{"formula": "MoPt4 (1 1 0)", "sg": "I4/mmm", "case": "slab thickness = 7.7 Å", "xc": "PET-OMAD-S (machine-learned potential)", "surface energy [J/m²]": 2.33}
{"formula": "IrNiSi (1 1 0)", "sg": "F-43m", "case": "slab thickness = 3.8 Å", "xc": "PET-OMat-S (machine-learned potential)", "surface energy [J/m²]": 2.02}
{"formula": "Co2Pd", "sg": "P-62m", "case": "(10-10) surface, 7.8 Å film", "xc": "MEAM (force field)", "surface energy [J/m²]": 2.08}
{"formula": "Ta5W4Ru (1 1 0)", "sg": "P4/mmm", "case": "slab thickness = 6.8 Å", "xc": "r2SCAN+SOC", "remark": "doubtful: it includes the strain energy of another functional's geometry", "surface energy [J/m²]": 3.19}